## triclinic CrO(PO4) [P-1]
r2SCAN+U results
separation of the two highest valence bands in the VBM spin channel: 0.00 eV

## tetragonal Mg4MnTe4Se [I-4]
r2SCAN+rVV10 results
separation of the two highest valence bands in the VBM spin channel: 0.00 eV